two-atom system of uncharged Ge and Hf in free space, lowest electronic state found, head-on collision, by centre-of-mass energy by scalar-relativistic MP2 (remark: not checked against measurements; lacks spin-orbit coupling, which matters here) => distance of closest approach at 30 eV 1.383 Å, distance of closest approach at 100 eV 1.120 Å
H2O_ad + O_ad → 2 OH_ad on the mixed Co–Si termination of CoSi(100) by rev-vdW-DF2 => O-H bond length in the transition state (breaking bond) 1.36 Å, TS H···O distance (bond formation) 1.13 Å, ν‡ (magnitude of the imaginary frequency, fixed slab) 435 cm⁻¹, transition-state net Bader charge of the adsorbate -1.33 e, ΔE_ZPE‡ for the forward reaction -0.10 eV
Ga3Pt5 [Cmmm], r2SCAN structure, axes c < a < b by PBEsol + Boltzmann transport with a constant mean free path (remark: the same calculation in r2SCAN missed its lab check; the lattice has imaginary phonons at 295 K in one or more functionals; so anisotropic that a polycrystal's value can lie far from the mean) => 295 K ordinary Hall coeff. (low field, B along a, − for electrons, + for holes) -3.65 ×10⁻¹⁰ m³/C, weak-field ordinary Hall coefficient at 295 K with the magnetic field along the b axis -2.94 ×10⁻¹⁰ m³/C, ordinary Hall resistivity per unit field ρ_H/B at 295 K for weak B along c (negative for electron-like conduction) -2.12 ×10⁻¹⁰ m³/C, ordinary Hall effect (OHE) coefficient averaged over orientations at 295 K (weak field, negative for electrons) -2.90 ×10⁻¹⁰ m³/C
AlPd [P213], (210) surface, outer planes as cut: Al/Pd/AlPd/AlPd at depths of 0.0/0.1/0.3/1.8 Å by rev-vdW-DF2 (remark: not checked against measurements) => γ_surf 2.32 J/m2
gaseous CrOCl⁻, quintet, anion of: chlorooxochromium by ωB97X-D3(BJ) => harmonic wavenumber of normal mode 1 of 3 in order of increasing frequency 119 cm⁻¹, harmonic wavenumber of normal mode 2 of 3 in order of increasing frequency 329 cm⁻¹, harmonic wavenumber of normal mode 3 of 3 in order of increasing frequency 873 cm⁻¹
Li3Pd [Fm-3m], r2SCAN structure by HSE06 => ρλ at constant λ 13.3 ×10⁻¹⁶ Ω m²
HfZrO4 [P-1], W on Hf's site, an ordered alloy by DD-RSH-CAM => minimum W–O interatomic distance in charge state +2 1.84 Å, Δr(W) from the lattice site, q = +2 0.04 Å, minimum W–O interatomic distance in charge state +1 1.90 Å, Δr(W) from the lattice site, q = +1 0.04 Å, minimum W–O interatomic distance in charge state 0 2.01 Å, Δr(W) from the lattice site, q = 0 0.04 Å
AlN(0001), with NH2 on three in four of the top Al atoms and NH3 on the rest, after replacing 9.0 NH2 per nm² by Cl, reaction NH2(surface) + HCl(g) → Cl(surface) + NH3(g), 1.00 nm² cell by r2SCAN+rVV10 (remark: not checked against measurements; the polar slab has an unscreened field) => mean energy change of the reaction on going from zero to this coverage -0.71 eV, mean ΔE_rxn from 6.0 nm⁻² up to this coverage -0.37 eV
methylated amorphous SiO2 with 2.8 Si-CH3/nm² and 1.4 OH/nm² (model of SiOCH), tricarbonyl(trimethylenemethane)ruthenium adsorbed on a full inhibitor layer of 1,3-dimethylimidazol-2-ylidene (bound by IMe + H* → C5H9N2*; 0.7 per nm²), 1.45 nm² cell by rev-vdW-DF2//r2SCAN+rVV10 (remark: not checked against measurements; one patch of a glass that a learned potential made; the slab may have a lower form) => adsorption energy for molecular (undissociated) adsorption, negative if favorable -0.47 eV
gas-phase ion-pair formation e⁻ + Ge(OH)(OtBu) → Ge(OtBu)⁺ + OH⁻ + e⁻ by ωB97M-V//ωB97X-D3(BJ) (remark: not checked against measurements) => thermodynamic threshold (T = 0 K) 8.91 eV
Al3Pd2 [P-3m1], off-center Cl on the Al site, the 1a Al site by r2SCAN + defect scattering theory (remark: not checked against measurements) => Tr(Δρ_0)/(3c) (c → 0) 23.7 μΩ cm per at.%, a-axis residual resistivity per atomic percent in the dilute limit 19.7 μΩ cm per at.%, dilute-limit defect resistivity per at.% for current along c 31.9 μΩ cm per at.%
conversion of adsorbed CH3C(CH2)N and adsorbed oxygen into adsorbed CH3C(CH)N and adsorbed OH on Mo(321) by harmonic transition-state theory on rev-vdW-DF2 (remark: this method missed its lab check on barriers) => log₁₀(k_1/s⁻¹), forward step, per site with θ = 1 for each adsorbed reactant, T = 200 °C 2.3, log₁₀(k_1/s⁻¹), forward step, per site with θ = 1 for each adsorbed reactant, T = 300 °C 4.3, log₁₀(k_1/s⁻¹), forward step, per site with θ = 1 for each adsorbed reactant, T = 400 °C 5.8, lg(k_rev/s⁻¹) at 300 °C, site-normalised, unit coverages 5.6
ReGe2 [C2/m], r2SCAN structure, axes b < c < a by HSE06 => mean Fermi velocity v_F 2.82 ×10⁵ m/s
*AlBrI → *AlBr + *I on Al3Ta(110) (Al-terminated) by harmonic transition-state theory on rev-vdW-DF2 (remark: this method missed its lab check on barriers) => 200 °C forward rate constant, log10(k/s⁻¹) 6.1, 300 °C forward rate constant, log10(k/s⁻¹) 7.2, 400 °C forward rate constant, log10(k/s⁻¹) 8.0
a-InGaZnO4 (low density, 5.53 g/cc), O atom (neighbours Ga at 1.84 Å (which has 4 O), Zn at 2.04 Å (5 O), In at 2.15 Å (5 O), In at 2.50 Å (5 O); 2.38 Å from the defect) at an O vacancy holding one H (charge +1; as H on metal; the missing O was bonded to 3 Ga and 1 Zn; nearest metals Ga at 2.1 Å, Zn at 2.2 Å, Ga at 2.4 Å, Ga at 2.5 Å and Ga at 3.1 Å) by r2SCAN (remark: such values missed their lab check; a learned potential made the glass; the structure isn't a minimum in HSE06) => ¹⁷O quadrupole coupling constant (C_Q) 3.63 MHz, quadrupolar asymmetry 0.67
amorphous In-Zn-O with In:Zn = 1:2, In atom (neighbours O at 2.04, 2.05, 2.15 and 2.15 Å; nearest metal In at 2.86 Å; 4.06 Å from the defect) at an O vacancy (charge +1; the missing O was bonded to 2 In and 2 Zn; nearest metals Zn at 2.1 Å, Zn at 2.2 Å, In at 2.3 Å, In at 2.6 Å and Zn at 3.3 Å) by HSE06 on r2SCAN geometries (remark: not checked against measurements; a learned potential made the glass; it may ionize in a larger cell; this method's Ga and In couplings were 30 to 70% too small in two measured radicals; the isotropic part lacks core polarization; this form is never the stable one in HSE06) => isotropic hyperfine constant A_iso of ¹¹⁵In 1306 MHz, weakest principal hyperfine coupling to the indium-115 nucleus 1258 MHz, principal ¹¹⁵In hyperfine coupling constant of intermediate magnitude 1267 MHz, ¹¹⁵In hyperfine coupling tensor principal component (largest in magnitude) 1393 MHz
free-standing (001) slab of monoclinic (P21/c) HfO2 with 2 cation layers, in-plane lattice relaxed, with areas as cut, bare by r2SCAN+rVV10 (remark: not checked against measurements; the film left that phase as it relaxed, and what it became depends on the search) => lower principal in-plane strain from the bulk's lattice (positive if tensile) -10.58 %, higher principal in-plane strain from the bulk's lattice (positive if tensile) 7.72 %, energy gained by relaxing the in-plane lattice 917.2 meV per cation
N2(ads) on NbSi2(10-12) with Si termination by optB88-vdW//rev-vdW-DF2 (remark: the same calculation in rev-vdW-DF2 missed its lab check on binding energies) => ΔG_ads (harmonic approximation, 200 °C, 10 Pa) 0.66 eV, ΔG_ads (harmonic approximation, 300 °C, 10 Pa) 0.88 eV, ΔG_ads (harmonic approximation, 400 °C, 10 Pa) 1.10 eV
adsorbate-free Si(100) with buckled Si-Si dimers in a p(2×2) arrangement, surface Si atom (bonded to 3 Si, and to Cl of the adsorbate; 0.5 Å below the adsorbate-free surface's top heavy atom) beside intact adsorbed SiMe3Cl, coverage 0.85 per nm² by PBEsol ΔSCF on r2SCAN+rVV10 geometries (remark: its lab check passed, but had no case like this; at best metastable, as a reacted form is lower) => Si 2p3/2 BE (vs. E_vac of the adsorbate-free surface, one-point calibration to experiment) 105.08 eV, E_B(Si 2p3/2) − E_B(substrate Si 2p3/2) 0.74 eV
W(110) (clean surface), reaction Si(nBu)(OH)3 → Si(nBu)(OH)2* + OH* (Si(nBu)(OH)3 = butyltrihydroxysilane), 1.13 nm² cell, gas at 10 Pa by transition-state theory on r2SCAN+rVV10 (remark: this method missed its lab check on sticking probabilities) => log10 of the rate constant of the reverse reaction in s⁻¹ at 250 °C 5.7
cyclo-C(CH3)CH2CH2CH2CH adsorbed on Pt(111) by r2SCAN+rVV10//rev-vdW-DF2 (remark: the same calculation in rev-vdW-DF2 missed its lab check) => adsorption energy (negative values indicate binding) -1.95 eV, E_f (vs. CH4(g), H2(g)) 3.99 eV
Ru(0001) (clean surface), reaction SiH2(NEt2)2 → SiH(NEt2)2* + H* (SiH2(NEt2)2 = bis(diethylamino)silane), 1.57 nm² cell by rev-vdW-DF2//r2SCAN+rVV10 (remark: not checked against measurements) => energy of the adsorbed products relative to the separated reactants -3.83 eV
one O atom + free-standing SV graphene (one C vacancy) by r2SCAN+rVV10 (remark: r2SCAN+rVV10 missed the one such barrier measured; the top is no saddle, but the path's highest minimum) => saddle-point energy for passage through the sheet relative to the isolated atom -7.58 eV, energy relative to ½ O2 (at the transition state for passing through) -4.77 eV, energy relative to an adatom on the pristine sheet (at the transition state for passing through) -5.78 eV
gaseous triaz, name: the neutral radical of the 1,3-diisopropyltriazenido ligand by ωB97X-D3(BJ) => lowest CH3 Hirshfeld group charge 0.02 e, highest sum of Hirshfeld atomic charges within one CH3 group 0.03 e, Hirshfeld charge q(CH) per group 0.05 e, min. signed Hirshfeld charge on one N atom -0.11 e, highest Hirshfeld charge on any N atom 0.02 e, Hirshfeld spin population per CH3 group 0.01
H_O in orthorhombic Hf0.5Zr0.5O2 between TiN(111) electrodes with 5.6 extra O per nm², 1.9 Å from the electrode's outer plane at interface 1, at a site bonded to 2 Hf + 3 Ti, 6.3×10¹³ per cm² by r2SCAN (remark: one site in one model; not checked against measurements) => formation energy at the Fermi energy of the electrode, using H2 and O2 molecules as chemical potential references 5.30 eV
surface reaction CH2CNC_ads → CH2C_ads + CN_ads on RuAl(100), Al termination by RPBE//rev-vdW-DF2 (remark: not checked against measurements) => ΔE of reaction with adsorbates at infinite separation -0.21 eV
formation of neutral [CoCl(OH)(H2O)3] plus H2O and H⁺ from the [CoCl(H2O)5]⁺ cation in water by r2SCAN-D4/SMD//B3LYP-D4 with no outer waters and a literature proton hydration energy (remark: the same calculation in ωB97M-V/SMD missed its lab check; the method's mean absolute error on like measurements is 4.0 log units) => pKa value at 25 °C 8.8
Ge(100)(2×1) with two Cl atoms per dimer (one on each Ge), etch step (*Ge)2(*GeCl)GeCl + NH3(g) → (*Ge)2(*GeCl)Ge(NH2) + HCl(g) (NH3 replacing Cl), 1.28 nm² cell by r2SCAN+rVV10 (remark: not checked against measurements) => E_ads of the reactant (negative if bound) -0.42 eV, ΣE(isolated products) − ΣE(isolated reactants) 0.60 eV, energy of reaction from infinitely separated reactants to surface-bound products prior to desorption 0.36 eV, E_des of the gaseous product 0.25 eV
rutile-type TiO2 with 1 Sn substituted for Ti per 8 formula units, (101) film clamped to the lattice of SnO2, space group P1 by PBEsol (remark: not checked against measurements; for one orientation of the dopants) => E(strained) − E(stress-free) 82.8 meV per formula unit, average in-plane normal stress (positive in tension) 8.8 GPa, in-plane film strain due to the basal lattice mismatch (positive if tensile) 3.17 %, in-plane strain ε_c imposed through lattice constant c (tensile > 0) 7.99 %
MoO2(NH2)Cl(a) + H(a) → MoO2(NH2)(a) + HCl(a) step on a β-Mo2N(001) slab with both Mo and N in the terminating layer by rev-vdW-DF2 (remark: this method missed its lab check; probably too high; only an estimate, as no saddle converged; the top lies below the separated reactants or products) => activation energy relative to the separately adsorbed reactants 2.37 eV
a single Mo adatom on bare NiAl(110) by transition-state theory on RPBE with r2SCAN+rVV10's prefactor (remark: the same calculation in r2SCAN+rVV10 missed its lab check on barriers; functionals disagree on its spin) => surface-diffusion hop rate per path, second-lowest-barrier direction, 25 °C 53000 s⁻¹, surface-diffusion hop rate per path, second-lowest-barrier direction, 100 °C 1.7e+06 s⁻¹, surface-diffusion hop rate per path, second-lowest-barrier direction, 250 °C 8.7e+07 s⁻¹, surface-diffusion hop rate per path, second-lowest-barrier direction, 400 °C 7.8e+08 s⁻¹
two-atom system of uncharged Ni and Cd in free space, lowest electronic state found, spin-unrestricted by scalar-relativistic r2SCAN (remark: spin-contaminated, so the true ground state's may differ) => 2M_S at R = 0.3 Å 0.00, 2M_S at R = 0.45 Å 2, 2M_S at R = 1.8 Å 0.00